Calculated properties

polar Dion–Jacobson phase Nb₂NdCsO₇ was studied in Boltzmann equation in the hybrid HSE06, where its relative coherence contribution to the lattice thermal conductivity at room temperature (BTE, HSE06) equals 16.62 %, its ratio of maximum to minimum directional lattice thermal conductivity at room temperature from the Boltzmann transport equation with HSE06 equals 3.92, its κL along the lowest-κ direction at room temperature (HSE06, BTE) equals 0.83 W m⁻¹ K⁻¹, its average phonon linewidth as a percentage of frequency at room temperature from a BTE calculation at the HSE06 level equals 3.09 % and its κl,avg (HSE06, T = 300 K) equals 2.35 W m⁻¹ K⁻¹.
Within Boltzmann equation in the hybrid HSE06, chalcopyrite ZnGeP₂ (I-42d, tetragonal) is found to have a relative coherence contribution to the lattice thermal conductivity at room temperature (BTE, HSE06) of 0.43 %, a ratio of maximum to minimum directional lattice thermal conductivity at room temperature from the Boltzmann transport equation with HSE06 of 1.05, a κL along the lowest-κ direction at room temperature (HSE06, BTE) of 40.05 W m⁻¹ K⁻¹, an average phonon linewidth as a percentage of frequency at room temperature from a BTE calculation at the HSE06 level of 0.73 % and a κl,avg (HSE06, T = 300 K) of 40.7 W m⁻¹ K⁻¹. Experiment gives ZnGeP2 (I-42d) a thermal conductivity of 0.35 W/(cm K) (chalcopyrite, single crystal).
Within Boltzmann equation in the hybrid HSE06, InMg₂BiN₄ (Pmn2₁, orthorhombic) is found to have a relative coherence contribution to the lattice thermal conductivity at room temperature (BTE, HSE06) of 0.26 %, a ratio of maximum to minimum directional lattice thermal conductivity at room temperature from the Boltzmann transport equation with HSE06 of 1.69, a lowest principal lattice thermal conductivity κ_lat at room temperature with the HSE06 hybrid functional of 34.7 W m⁻¹ K⁻¹, an average phonon linewidth as a percentage of frequency at room temperature from a BTE calculation at the HSE06 level of 0.42 % and an orientationally averaged κph at room temperature from the BTE with HSE06 force constants of 44.91 W m⁻¹ K⁻¹.
BeGeAs₂ (I-42d, tetragonal) was studied in Boltzmann equation in the hybrid HSE06, where its relative coherence contribution to the lattice thermal conductivity at room temperature (BTE, HSE06) equals 0.00 %, its ratio of maximum to minimum directional lattice thermal conductivity at room temperature from the Boltzmann transport equation with HSE06 equals 1.02, its κL along the lowest-κ direction at room temperature (HSE06, BTE) equals 49.99 W m⁻¹ K⁻¹, its average phonon linewidth as a percentage of frequency at room temperature from a BTE calculation at the HSE06 level equals 0.20 % and its κl,avg (HSE06, T = 300 K) equals 50.6 W m⁻¹ K⁻¹.